DFT results

crystal & space group & functional & result & expt. \\
\hline
BiBaAtO6 & P312 & r²SCAN & energy above hull 32 meV/atom; density 6.70 g/cm³; formation energy with spin-orbit coupling -1.143 eV/atom & - \\
Ni4La2Sb3As & P-4m2 & r²SCAN & plasma frequency 3.56 eV; rms Fermi velocity 5.14 ×10⁵ m/s; resistivity times mean free path 21.0 ×10⁻¹⁶ Ω m²; lowest plasma frequency 2.50 eV; highest plasma frequency 3.98 eV; resistivity times mean free path along best axis 16.6 ×10⁻¹⁶ Ω m² & - \\
LaPdGe & P-6m2 & r²SCAN & width of hyperbolic range 0.00 eV; mean interband ε2 from 800 to 2500 nm 20 & - \\
Ba2Pt6ZnGe & C2/m & r²SCAN & theoretical band gap 0.00 eV & - \\
N2H8ReCl6 & Fm-3m & r2SCAN+rVV10 & formation energy -0.81 eV/atom & formation enthalpy -1056 kJ/mol \\
La2LiCsS4 & Cmcm & r2SCAN+rVV10 & mean Bader basin volume (Cs) 36.5 Å³; mean Bader basin volume (Li) 3.5 Å³; mean Bader basin volume (La) 21.7 Å³; mean Bader basin volume (S) 34.7 Å³ & - \\
Ga2Fe3Mn3 & Pmmm & r²SCAN & elastic constant (C44) 89.7 GPa; elastic constant (C55) 93.9 GPa; elastic constant (C66) 142 GPa & - \\
ZnRhBa3 & Pmmn & r2SCAN+rVV10 & mean Bader basin volume (Ba) 36.6 Å³; mean Bader basin volume (Rh) 39.4 Å³; mean Bader basin volume (Zn) 38.0 Å³ & - \\
Au2Ca3Ge4 & C2/m & r²SCAN & elastic constant (C46) -8.5 GPa & - \\
Pt3Ce & Pm-3m & r²SCAN & shear modulus 69.2 GPa; Young's modulus 185 GPa; Poisson ratio 0.34; density 16.9 g/cm³; hydrostatic bulk modulus 188 GPa; universal anisotropy index 0.00 & - \\
Co12V2P7 & P-6 & r²SCAN & states at the Fermi level per eV per atom of its element (V 3d) 1.23; states at the Fermi level per eV per atom of its element (Co 3d) 0.15; states at the Fermi level per eV per atom of its element (P 3p) 0.053 & - \\
Fe4LaCa3O12 & Pm & r2SCAN+U & largest spin moment within a sphere 3.70 μB; best other order less best altermagnet -47 meV per magnetic atom & - \\
CsDyMnCl6 & P312 & r2SCAN+U+rVV10 & net moment without 4f moments 5 μB per formula unit; magnetisation without 4f moments 0.19 T & - \\
In6Ni & P4/mmm & r²SCAN & nearest neighbours (Ni–In) 2.69 Å; nearest neighbours (In–In) 3.07 Å & - \\
Zn6PtIrBa2 & Fm-3m & r²SCAN & states at the Fermi level 0.21 per eV per atom & - \\
InRh5Mg2Si2 & P4/mbm & r²SCAN & electrons per atom (filled shells, Si 3p) 2.8; band centre from the Fermi level (filled shells, Si 3p) -4.63 eV & - \\